C at an interstitial site near the interface between (11-20)-oriented 4H-SiC and its SiO2 overlayer, 0.9 Å into the amorphous SiO2 from interface 1, bonded to 1 C + 1 O at charge +2, bonded to 1 O at charge -2 | DFT-r2SCAN (remark: one site in one model; one charge is only metastable; includes a wider rearrangement of the stack; the defect moves or rebonds away from this site; not converged with the cell's size; its depth differs with its charge; the same calculation in HSE06 missed its lab check) | transition level above valence band of 4H-SiC (0/-1): 3.19 eV | transition level above valence band of 4H-SiC (0/-2): 2.71 eV
a Si dangling bond (backed by three C) with N in place of the Si near the interface of Al2O3 on 4H-SiC(0001), 0.9 Å into the 4H-SiC from interface 1, the Si face, (0001), of 4H-SiC against Al2O3 | DFT-HSE06 (remark: one site in one model; a metastable level; this method missed its lab check) | transition level above valence band of 4H-SiC (0/-1): 3.12 eV | transition level above valence band of 4H-SiC (-1/-2): 3.04 eV